Calculated properties

CdS (space group P63mc), wurtzite structure, in shear on (10-10) along [-12-10], other stresses relaxed by r²SCAN -> distance between the Cd-S neighbours that the load stretches most (at 17.5% shear strain) 2.568 Å, distance between the Cd-S neighbours that the load stretches most (at 21% shear strain) 2.577 Å, distance between the Cd-S neighbours that the load stretches most (at 24.5% shear strain) 2.588 Å, distance between the Cd-S neighbours that the load stretches most (at 26.3% shear strain) 2.593 Å, distance between the Cd-S neighbours that the load stretches most (at 28% shear strain) 2.599 Å, distance between the Cd-S neighbours that the load stretches most (at 29.8% shear strain) 2.603 Å